With PET-OMat-S (machine-learned potential), we obtain for MoW4Ta3 (Pmm2, No. 25) an isotropic shear modulus μ (Hill approximation) of 88.72 GPa, an E_VRH of 237.0 GPa and a Voigt-Reuss-Hill Poisson ratio ν_VRH of 0.336.